When Y3AlC (Pm-3m, No. 221) is calculated with r2SCAN0 (remark: doubtful), the computed largest gap near EF is 0.760 eV and the computed energy gap between occupied and unoccupied states is 0.760 eV.
We ran PBEsol+D3(BJ)-ATM on a NaCl-type neptunium antimonide(001) slab (t_film = 9.2 Å) and found that its total magnetic moment per atom is 1.99 μ_B/atom.
When a Cl dopant on an O site (Cl_O) (2-fold site) in hexagonal lithium potassium sulfate (substitution level 1/24) is calculated with optB86b-vdW (remark: doubtful: it includes the strain energy of another functional's geometry), the substitution energy E_sub is 3.11 eV.
We ran hybrid DFT (HSE06) on a neutral Pd-on-La antisite in LaPd7 (Fm-3m) (32-atom cell) (remark: doubtful) and found that its average DOS within approximately ±0.4 eV of the Fermi level is 0.855 states/eV per atom.
We ran hybrid DFT (HSE06) on Ti16Cu2Ag9 (C2/m, No. 12) (pair in the close arrangement) (remark: doubtful: it includes the strain energy of another functional's geometry) and found that its pairwise interaction energy ΔE_int (positive = repulsive) is -0.034 eV.
We ran DFT (PBEsol) on a C dopant on a S site (C_S) (site 8 of 8) in zinc sulfide (P3m1, No. 156) (substitution level 1/24) and found that its substitution energy E_sub is 6.07 eV.
We ran DFT (PBEsol) on Rb2PdO2 (Immm, No. 71) and found that its CBM effective mass is 1.83 mₑ.
We ran rVV10 on Pd substituting for Mo in 2H-MoSe2 (P63/mmc) (1 in 8) and found that its substitution energy E_sub is 3.12 eV.